Computed values

HSE06 + spin-orbit coupling gives n-type carriers in Bi3SeS3 (space group P2_1/m) a Seebeck coefficient (1e+19 cm⁻³ doping, 600 K) of -5 uV/K and a Seebeck coefficient (1e+21 cm⁻³ doping, 600 K) of 0 uV/K.